Calculated properties

Within HSE06, ZnBe2S3 (Fdd2) is found to have a hole Fermi surface complexity factor (HSE06) of 1.6, a smallest principal hole effective mass (HSE06) of 0.55 mₑ, a HSE06 hole effective mass along the heaviest direction of 1.59 mₑ, a min[E_VB1(k) − E_VB2(k)] for the top two valence bands near the VBM (HSE06) of 0.00 eV, an assured hole Fermi surface complexity factor (HSE06) of 1.6 and an assured hole density-of-states effective mass (HSE06) of 1.12 mₑ.

Ba2PrAlSe5 (Cmc2_1) (carriers: both) was studied in HSE06 (remark: without spin-orbit coupling), where its hole Fermi surface complexity factor (HSE06) equals 1.7, its assured hole Fermi surface complexity factor (HSE06) equals 1.7 and its min[E_VB1(k) − E_VB2(k)] for the top two valence bands near the VBM (HSE06) equals 0.00 eV.

Within HSE06, Ca2GeS4 (Pnma) is found to have a hole Fermi surface complexity factor (HSE06) of 1.3, a smallest principal hole effective mass (HSE06) of 1.16 mₑ, a HSE06 hole effective mass along the heaviest direction of 3.48 mₑ, a min[E_VB1(k) − E_VB2(k)] for the top two valence bands near the VBM (HSE06) of 0.00 eV, an assured hole Fermi surface complexity factor (HSE06) of 0.9 and an assured hole density-of-states effective mass (HSE06) of 1.65 mₑ.

Within HSE06, Ba2VN3 (Cmce) is found to have a hole Fermi surface complexity factor (HSE06) of 0.9, a smallest principal hole effective mass (HSE06) of 1.22 mₑ, a HSE06 hole effective mass along the heaviest direction of 2.04 mₑ, a min[E_VB1(k) − E_VB2(k)] for the top two valence bands near the VBM (HSE06) of 0.09 eV, an assured hole Fermi surface complexity factor (HSE06) of 0.9 and an assured hole density-of-states effective mass (HSE06) of 1.56 mₑ.

BiRhS (P2_13) was studied in HSE06, where its hole Fermi surface complexity factor (HSE06) equals 5.9, its smallest principal hole effective mass (HSE06) equals 0.39 mₑ, its HSE06 hole effective mass along the heaviest direction equals 0.39 mₑ, its min[E_VB1(k) − E_VB2(k)] for the top two valence bands near the VBM (HSE06) equals 0.41 eV, its assured hole Fermi surface complexity factor (HSE06) equals 5.9 and its assured hole density-of-states effective mass (HSE06) equals 1.27 mₑ.

Within HSE06, AgGaTe2 (I-42d) is found to have a hole Fermi surface complexity factor (HSE06) of 0.9, a smallest principal hole effective mass (HSE06) of 0.24 mₑ, a HSE06 hole effective mass along the heaviest direction of 0.51 mₑ, a min[E_VB1(k) − E_VB2(k)] for the top two valence bands near the VBM (HSE06) of 0.10 eV, an assured hole Fermi surface complexity factor (HSE06) of 0.9 and an assured hole density-of-states effective mass (HSE06) of 0.36 mₑ.

Within HSE06, chalcopyrite CuGaS2 (I-42d) is found to have a hole Fermi surface complexity factor (HSE06) of 1.1, a smallest principal hole effective mass (HSE06) of 0.67 mₑ, a HSE06 hole effective mass along the heaviest direction of 0.92 mₑ, a min[E_VB1(k) − E_VB2(k)] for the top two valence bands near the VBM (HSE06) of 0.05 eV, an assured hole Fermi surface complexity factor (HSE06) of 1.1 and an assured hole density-of-states effective mass (HSE06) of 0.85 mₑ.

MgSc2O4 (Cmce) was studied in HSE06, where its hole Fermi surface complexity factor (HSE06) equals 2.9, its smallest principal hole effective mass (HSE06) equals 0.84 mₑ, its HSE06 hole effective mass along the heaviest direction equals 35.07 mₑ, its min[E_VB1(k) − E_VB2(k)] for the top two valence bands near the VBM (HSE06) equals 0.31 eV, its assured hole Fermi surface complexity factor (HSE06) equals 1.9 and its assured hole density-of-states effective mass (HSE06) equals 2.77 mₑ.

Zn3BeTe4 (I-42m) was studied in HSE06, where its hole Fermi surface complexity factor (HSE06) equals 1.4, its smallest principal hole effective mass (HSE06) equals 0.44 mₑ, its HSE06 hole effective mass along the heaviest direction equals 0.46 mₑ, its min[E_VB1(k) − E_VB2(k)] for the top two valence bands near the VBM (HSE06) equals 0.02 eV, its assured hole Fermi surface complexity factor (HSE06) equals 1.4 and its assured hole density-of-states effective mass (HSE06) equals 0.57 mₑ.

Ba2ZnSb2 (Ibam) was studied in HSE06, where its hole Fermi surface complexity factor (HSE06) equals 1.5, its smallest principal hole effective mass (HSE06) equals 0.35 mₑ, its HSE06 hole effective mass along the heaviest direction equals 0.60 mₑ, its min[E_VB1(k) − E_VB2(k)] for the top two valence bands near the VBM (HSE06) equals 0.02 eV, its assured hole Fermi surface complexity factor (HSE06) equals 1.5 and its assured hole density-of-states effective mass (HSE06) equals 0.62 mₑ.

Within HSE06, ZnAl2Se4 (I-4) is found to have a hole Fermi surface complexity factor (HSE06) of 1.8, a smallest principal hole effective mass (HSE06) of 1.07 mₑ, a HSE06 hole effective mass along the heaviest direction of 1.13 mₑ, a min[E_VB1(k) − E_VB2(k)] for the top two valence bands near the VBM (HSE06) of 0.01 eV, an assured hole Fermi surface complexity factor (HSE06) of 1.8 and an assured hole density-of-states effective mass (HSE06) of 1.65 mₑ.

Sr2PrInTe5 (Cmc2_1) (carriers: both) was studied in HSE06 (remark: without spin-orbit coupling), where its hole Fermi surface complexity factor (HSE06) equals 2.4, its assured hole Fermi surface complexity factor (HSE06) equals 2.4 and its min[E_VB1(k) − E_VB2(k)] for the top two valence bands near the VBM (HSE06) equals 0.00 eV.

chalcopyrite CuAlS2 (I-42d) was studied in HSE06, where its hole Fermi surface complexity factor (HSE06) equals 0.9, its smallest principal hole effective mass (HSE06) equals 0.97 mₑ, its HSE06 hole effective mass along the heaviest direction equals 1.50 mₑ, its min[E_VB1(k) − E_VB2(k)] for the top two valence bands near the VBM (HSE06) equals 0.10 eV, its assured hole Fermi surface complexity factor (HSE06) equals 0.9 and its assured hole density-of-states effective mass (HSE06) equals 1.19 mₑ.

Within HSE06, chalcopyrite CdSnAs2 (I-42d) is found to have a hole Fermi surface complexity factor (HSE06) of 0.7, a smallest principal hole effective mass (HSE06) of 0.25 mₑ, a HSE06 hole effective mass along the heaviest direction of 0.43 mₑ, a min[E_VB1(k) − E_VB2(k)] for the top two valence bands near the VBM (HSE06) of 0.05 eV, an assured hole Fermi surface complexity factor (HSE06) of 0.7 and an assured hole density-of-states effective mass (HSE06) of 0.29 mₑ.

RbPO3 (P2_1/c) was studied in HSE06, where its hole Fermi surface complexity factor (HSE06) equals 1.0, its smallest principal hole effective mass (HSE06) equals 8.59 mₑ, its HSE06 hole effective mass along the heaviest direction equals 49.78 mₑ, its min[E_VB1(k) − E_VB2(k)] for the top two valence bands near the VBM (HSE06) equals 0.00 eV, its assured hole Fermi surface complexity factor (HSE06) equals 1.0 and its assured hole density-of-states effective mass (HSE06) equals 9.60 mₑ.

Within HSE06, ordered Hg0.5Cd0.5O (C2/m) is found to have a hole Fermi surface complexity factor (HSE06) of 3.2, a smallest principal hole effective mass (HSE06) of 0.83 mₑ, a HSE06 hole effective mass along the heaviest direction of 6.33 mₑ, a min[E_VB1(k) − E_VB2(k)] for the top two valence bands near the VBM (HSE06) of 0.13 eV, an assured hole Fermi surface complexity factor (HSE06) of 1.8 and an assured hole density-of-states effective mass (HSE06) of 1.73 mₑ.

AgAsO3 (R-3) was studied in HSE06, where its hole Fermi surface complexity factor (HSE06) equals 9.8, its smallest principal hole effective mass (HSE06) equals 1.03 mₑ, its HSE06 hole effective mass along the heaviest direction equals 2.45 mₑ, its min[E_VB1(k) − E_VB2(k)] for the top two valence bands near the VBM (HSE06) equals 0.00 eV, its assured hole Fermi surface complexity factor (HSE06) equals 5.8 and its assured hole density-of-states effective mass (HSE06) equals 5.32 mₑ.

chalcopyrite AgAlS2 (I-42d) was studied in HSE06, where its hole Fermi surface complexity factor (HSE06) equals 5.1, its smallest principal hole effective mass (HSE06) equals 1.71 mₑ, its HSE06 hole effective mass along the heaviest direction equals 2.85 mₑ, its min[E_VB1(k) − E_VB2(k)] for the top two valence bands near the VBM (HSE06) equals 0.25 eV, its assured hole Fermi surface complexity factor (HSE06) equals 1.2 and its assured hole density-of-states effective mass (HSE06) equals 2.22 mₑ.

Within HSE06, Na3InS3 (C2/c) is found to have a hole Fermi surface complexity factor (HSE06) of 0.8, a smallest principal hole effective mass (HSE06) of 1.50 mₑ, a HSE06 hole effective mass along the heaviest direction of 4.42 mₑ, a min[E_VB1(k) − E_VB2(k)] for the top two valence bands near the VBM (HSE06) of 0.05 eV, an assured hole Fermi surface complexity factor (HSE06) of 0.8 and an assured hole density-of-states effective mass (HSE06) of 2.22 mₑ.

ordered Cd0.5Zn0.5SiP2 (I-4) was studied in HSE06, where its hole Fermi surface complexity factor (HSE06) equals 1.5, its smallest principal hole effective mass (HSE06) equals 0.52 mₑ, its HSE06 hole effective mass along the heaviest direction equals 0.62 mₑ, its min[E_VB1(k) − E_VB2(k)] for the top two valence bands near the VBM (HSE06) equals 0.04 eV, its assured hole Fermi surface complexity factor (HSE06) equals 1.5 and its assured hole density-of-states effective mass (HSE06) equals 0.76 mₑ.

Within HSE06, AgIn2AsS2 (I-4m2) is found to have a hole Fermi surface complexity factor (HSE06) of 1.0, a smallest principal hole effective mass (HSE06) of 0.60 mₑ, a HSE06 hole effective mass along the heaviest direction of 0.86 mₑ, a min[E_VB1(k) − E_VB2(k)] for the top two valence bands near the VBM (HSE06) of 0.04 eV, an assured hole Fermi surface complexity factor (HSE06) of 1.0 and an assured hole density-of-states effective mass (HSE06) of 0.68 mₑ.

MgAl2S4 (Pnma) was studied in HSE06, where its hole Fermi surface complexity factor (HSE06) equals 3.7, its smallest principal hole effective mass (HSE06) equals 1.41 mₑ, its HSE06 hole effective mass along the heaviest direction equals 3.06 mₑ, its min[E_VB1(k) − E_VB2(k)] for the top two valence bands near the VBM (HSE06) equals 0.00 eV, its assured hole Fermi surface complexity factor (HSE06) equals 3.7 and its assured hole density-of-states effective mass (HSE06) equals 4.18 mₑ.

Ag3AsSe4 (Pmn21) was studied in HSE06, where its hole Fermi surface complexity factor (HSE06) equals 2.1, its smallest principal hole effective mass (HSE06) equals 0.38 mₑ, its HSE06 hole effective mass along the heaviest direction equals 9.46 mₑ, its min[E_VB1(k) − E_VB2(k)] for the top two valence bands near the VBM (HSE06) equals 0.00 eV, its assured hole Fermi surface complexity factor (HSE06) equals 1.9 and its assured hole density-of-states effective mass (HSE06) equals 1.18 mₑ.

Within HSE06, BeGeAsP (Cc) is found to have a hole Fermi surface complexity factor (HSE06) of 1.3, a smallest principal hole effective mass (HSE06) of 0.17 mₑ, a HSE06 hole effective mass along the heaviest direction of 0.85 mₑ, a min[E_VB1(k) − E_VB2(k)] for the top two valence bands near the VBM (HSE06) of 0.04 eV, an assured hole Fermi surface complexity factor (HSE06) of 1.3 and an assured hole density-of-states effective mass (HSE06) of 0.39 mₑ.